The (001) surface of FeTi2O5 in Cmcm (10.0 Å film) was studied in DFT-r2SCAN, where its valence band maximum below the vacuum level equals 3.95 eV.
Within DFT (LDA), the (100) face of BaBiS2F in P4/nmm (6.3 Å thin film) is found to have a valence band maximum below the vacuum level of 4.50 eV.
The (100) face of CdHg2Zn2Se5 in I-4m2 (6.3 Å thin film) was studied in DFT-HSE06, where its valence band maximum below the vacuum level equals 5.90 eV.
Within r2SCAN+D3(BJ), the (100) face of In2AlAs3 in C2 (6.3 Å thin film) is found to have a valence band maximum below the vacuum level of 5.26 eV.
Within HSE12s, a two-dimensional crystal of P2S3 in Pmn2_1 (N = 3 layers) is found to have a valence band maximum below the vacuum level of 6.75 eV.
The (100) surface of Li3NbO4 in I4/mmm (6.1 Å film) was studied in HISS+SOC, where its valence band maximum below the vacuum level equals 7.74 eV.
A two-dimensional crystal of Ga2SeS was studied in MS-B86bl, where its valence band maximum below the vacuum level equals 5.89 eV.
Within DFT-HSE06, the (010) face of CsVCl6 in C2/m (17.2 Å thin film) is found to have a valence band maximum below the vacuum level of 7.99 eV.